Simulation summary

At the r2SCAN level, ZrRhAg2 (I4/mmm) shows a product of resistivity and electron mean free path along the least favourable axis of 42.3 ×10⁻¹⁶ Ω m². According to r2SCAN, YIrSn (P6̄2m, No. 189) has an elastic stiffness constant C11 of 197 GPa, an elastic stiffness constant C12 of 88.8 GPa, an elastic stiffness constant C13 of 115 GPa, an elastic stiffness constant C33 of 138 GPa and an elastic stiffness constant C44 of 60.8 GPa. At the r2SCAN level, CuTaF6 (I4/m) shows an E_coh (SOC) of 4.98 eV atom⁻¹. At the r2SCAN+U+rVV10 level, MnPa₆Cl₁₅ (Fmm2, No. 42) shows a mh* along a of 0.44 m_0. According to r2SCAN shifted to the HSE06 gap, SrYAl₃O₇ (Cmm2, No. 35) has a real part of the refractive index for E ∥ a at 589 nm of 1.74, an index of refraction for b-polarized light (589 nm) of 1.72 and a RI at 589 nm (along c) of 1.72. According to r2SCAN+rVV10, FrRb₃H₄ (I4/mmm, No. 139) has a calculated E_gap of 2.59 eV. According to r2SCAN+rVV10, CaLa₂SnO (P4/mmm, No. 123) has an E_form of -1.70 eV atom⁻¹. According to r2SCAN+rVV10, RbTlPaBr6 (P-31c) has an electron density-of-states effective mass of 13 m_0, a CB effective density of states at room temperature of 1.2e+21 cm^-3, an energy distance to the next-lowest conduction band with the same spin orientation of 0.00 eV, a separation between the spin-up and spin-down conduction band minima of 0.41 eV, a mdh* of 21 m_0 and a valence band effective density of states Nv at room temperature of 2.4e+21 cm^-3. According to HSE06, YSeI (Pmmn) has a calculated lowest direct bandgap of 3.06 eV, a calculated band gap with SOC of 2.84 eV and a calculated min. direct gap (incl. SOC) of 2.84 eV. According to r2SCAN+rVV10 shifted to the HSE06 gap, C12H9BrN2 (P-1) has an index of refraction at 589 nm along a principal axis tilted 49° from a of 1.61, a real part of the refractive index at 589 nm with the electric field 49° off the b axis of 2.12 and a RI at 589 nm (19° from the c axis) of 2.39. According to r2SCAN, Ni₂IrPdSi₂ (P4mm, No. 99) has a shear elastic modulus of 78.0 GPa, a Young's modulus (Y) of 211 GPa, a Poisson's ratio of 0.35, a density of 10.6 g/cc, a bulk modulus of elasticity of 234 GPa and a universal elastic anisotropy (AU) of 1.2. According to r2SCAN, Mg2Ni3Al (R-3m) has an optical reflectivity R at 450 nm of 50 %, an optical reflectivity R at 550 nm of 57 %, an optical reflectivity R at 633 nm of 65 % and an optical reflectivity R at 650 nm of 66 %.